[DFT-r2SCAN] Ti2MoC3 [P6_3/mmc]: bulk elastic modulus = 299 GPa
[r²SCAN+rVV10] GeTeSe [I2_12_12_1]: bulk elastic modulus = 20 GPa
[r²SCAN+D3] RhBi2 [Fm-3m]: bulk elastic modulus = 101 GPa
[r²SCAN+D4] SbP [Cmc21]: bulk elastic modulus = 28 GPa
[r²SCAN+rVV10] HgCd3Se8 [R-3]: bulk elastic modulus = 59 GPa
[r²SCAN+rVV10] KAu11Ga20 [P4mm]: bulk elastic modulus = 88 GPa
[r²SCAN+rVV10] Ba2BiCdO6 [Fm-3m]: bulk elastic modulus = 118 GPa
[DFT-PBEsol] Mg2NiZnGe2 [P-4m2]: bulk elastic modulus = 82 GPa
[r²SCAN+D4] PtGa2V2Te7 [R3m]: bulk elastic modulus = 33 GPa
[DFT-r2SCAN] HfTiSnO6 [P2_1/c]: bulk elastic modulus = 196 GPa
[DFT-r2SCAN] Gd2Si2O7 [P-1]: bulk elastic modulus = 136 GPa
[DFT-r2SCAN] antiperovskite Fe3PdN: bulk elastic modulus = 206 GPa
[DFT-PBEsol] Ti4ON4 [I4/m]: bulk elastic modulus = 254 GPa
[DFT-r2SCAN] V3N [C2221]: bulk elastic modulus = 242 GPa
[DFT-r2SCAN] ZnSi6P2 [I41/amd]: bulk elastic modulus = 94 GPa
[r²SCAN+U] VB2O5 [C2]: bulk elastic modulus = 80 GPa